Computed values

formula; space group; system; functional; remark; Ca-43 hyperfine principal value with the smallest modulus [MHz]; ⁴³Ca principal hyperfine constant A2 (middle in magnitude) [MHz]; largest-magnitude principal value of the ⁴³Ca hyperfine tensor [MHz]
wurtzite GaN; P63mc, no. 186; complex formed by an arsenic-for-nitrogen substitution and a calcium-for-gallium substitution, charge 0, spin 1/2, about C3v symmetry, nucleus: Ca with 4 N at 2.19 to 2.50 Å and 1 As at 2.63 Å, part of the defect, 2.63 Å from the atom with the most spin; hybrid DFT (HSE06); the isotropic part lacks core polarization; -16.4; -16.4; -33.8